amorphous InGaZnO4, O atom (neighbours Ga at 1.87 Å (which has 5 O), Zn at 1.92 Å (4 O), Zn at 1.96 Å (4 O); 2.66 Å from the defect) at an O vacancy holding two H (charge +1; as two H on metals; the missing O was bonded to 1 Ga and 2 Zn; nearest metals Zn at 1.7 Å, Zn at 2.6 Å, Ga at 3.5 Å, Zn at 3.5 Å and Zn at 3.5 Å)
functional: DFT (r2SCAN)
remark: a learned potential made the glass; this form is never the stable one in HSE06
Fermi contact coupling A_iso of ¹⁷O: -32.9 MHz
¹⁷O hyperfine principal value (smallest in magnitude): -19.6 MHz
principal ¹⁷O hyperfine coupling constant of intermediate magnitude: -19.7 MHz
principal ¹⁷O HFCC (largest in magnitude): -59.3 MHz